DFT results

PBEsol on r2SCAN+rVV10 geometries predicts that Ruddlesden-Popper Sr5Ti4O13 with 1 Pb for Sr in 2 formula units (stress-free, space group P1, the ideal Ruddlesden-Popper cell's axes a ≤ b) (remark: not checked against measurements) has a mean Born effective charge Z*aa of Ti of 7.18 e, an average Born effective charge of Ti along the b axis of 7.04 e, a mean cc component of the Born effective charge tensor of Ti of 6.55 e, a mean Born effective charge Z*aa of O of -3.21 e, an average Born effective charge of O along the b axis of -3.16 e and a mean cc component of the Born effective charge tensor of O of -3.08 e.